HISS run on β-Si3N4 in P63/m, Pd on Si's site, net spin 3 μB at charge -1 and 2 μB at charge -2 (remark: the spin is unsure; such values missed their lab check) finished: vertical emission energy if radiative (electron capture at charge -1) = 2.92 eV, vertical photoionization energy (electron release from charge -2) = 4.39 eV, vertical emission energy if radiative (hole capture at charge -2) = 2.23 eV, vertical photoionization energy (hole release from charge -1) = 3.71 eV
HSE run on wurtzite GaN in P63mc, N on Ga's site, net spin 0 μB at charge 0 and 1 μB at charge -1, in a metastable form at charge 0 (remark: such energies were too low in their lab check) finished: vertical emission energy if radiative (electron capture at charge 0) = 0.43 eV, vertical photoionization energy (electron release from charge -1) = 1.94 eV, vertical emission energy if radiative (hole capture at charge -1) = 1.27 eV, vertical photoionization energy (hole release from charge 0) = 2.79 eV
HISS run on monoclinic HfO2 in P21/c, interstitial Co, net spin 0 μB at charge -1 and 1 μB at charge -2 (remark: a lower electronic state was found; one charge is never the lowest (negative U); the host also self-traps holes; such values missed their lab check) finished: vertical emission energy if radiative (hole capture at charge -2) = 3.20 eV
HISS run on beta-Ga2O3 in C2/m, vacancy of O, on the O site with 3 Ga neighbours at a mean 1.91 Å, net spin 1 μB at charge +1 and 0 μB at charge 0, in a metastable form at charge 0 (remark: one charge is never the lowest (negative U); such values missed their lab check) finished: vertical emission energy if radiative (electron capture at charge +1) = 0.45 eV, vertical photoionization energy (electron release from charge 0) = 3.34 eV
HISS run on diamond cubic Si in No. 227, Ge–vacancy defect pair (Ge_Si–V_Si), net spin moment: 1 μB for charge +1, 0 μB for charge 0 (remark: the spin is unsure; a lower electronic state was found; such values missed their lab check) finished: vertical emission energy if radiative (electron capture at charge +1) = 0.26 eV, vertical photoionization energy (hole release from charge +1) = 1.15 eV
r²SCAN run on diamond-cubic Ge in Fd-3m, C on Ge's site next to interstitial H, net spin 1 μB at charge 0 and 0 μB at charge -1, in a metastable form at charge 0 (remark: it has rearranged away from the named sites; one charge would lose its carrier to a band; depends on the cell's size; such energies were too low in their lab check) finished: vertical emission energy if radiative (electron capture at charge 0) = 0.24 eV, vertical photoionization energy (hole release from charge 0) = 0.21 eV
r²SCAN run on quartz (O2Si) in No. 154, C at the O position (C_O), net spin moment: 2 μB for charge 0, 1 μB for charge -1 (remark: such energies were too low in their lab check) finished: vertical emission energy if radiative (electron capture at charge 0) = 1.12 eV, vertical photoionization energy (electron release from charge -1) = 3.66 eV, vertical emission energy if radiative (hole capture at charge -1) = 2.95 eV, vertical photoionization energy (hole release from charge 0) = 5.48 eV
HSE run on monoclinic ZrO2 in P21/c, Os on Zr's site, net spin 2 μB at charge 0 and 1 μB at charge -1 (remark: such energies were too low in their lab check) finished: vertical emission energy if radiative (electron capture at charge 0) = 0.89 eV, vertical photoionization energy (electron release from charge -1) = 2.57 eV
HISS run on zinc-blende Si0.5Ge0.5 in No. 216, Cd at the Si position (Cd_Si), ordered alloy, total magnetic moment 1 μB for q = -1 and 0 μB for q = -2 (remark: such values missed their lab check) finished: vertical emission energy if radiative (electron capture at charge -1) = 0.47 eV, vertical photoionization energy (electron release from charge -2) = 0.80 eV, vertical emission energy if radiative (hole capture at charge -2) = 0.55 eV, vertical photoionization energy (hole release from charge -1) = 0.88 eV
HISS run on 4H-CSi in No. 186, Cl–vacancy defect pair (Cl_C–V_C), hh configuration (hexagonal C site + hexagonal C site), total magnetic moment 1 μB for q = +2 and 0 μB for q = +1, metastable configuration for q = +2 (remark: such values missed their lab check) finished: vertical emission energy if radiative (electron capture at charge +2) = 1.48 eV, vertical photoionization energy (electron release from charge +1) = 2.65 eV, vertical emission energy if radiative (hole capture at charge +1) = 1.03 eV, vertical photoionization energy (hole release from charge +2) = 2.20 eV
HISS run on corundum (Al2O3), Au in an interstitial position (Au_i), total magnetic moment 0 μB for q = +3 and 1 μB for q = +2, metastable configuration at q = +2 (remark: the same atoms are lower as another defect; such values missed their lab check) finished: vertical emission energy if radiative (electron capture at charge +3) = 3.95 eV, vertical photoionization energy (electron release from charge +2) = 8.09 eV, vertical emission energy if radiative (hole capture at charge +2) = 1.36 eV, vertical photoionization energy (hole release from charge +3) = 5.49 eV
r²SCAN run on InGaZnO4 in P2/m, Li on Zn's site next to a vacancy of In, with its cations ordered, on the In site with 6 O neighbours at a mean 2.19 Å, net spin 2 μB at charge -2 and 1 μB at charge -3 (remark: one charge is never the lowest (negative U); the pair isn't bound at some charges; such energies were too low in their lab check) finished: vertical emission energy if radiative (electron capture at charge -2) = 0.65 eV, vertical photoionization energy (hole release from charge -2) = 1.14 eV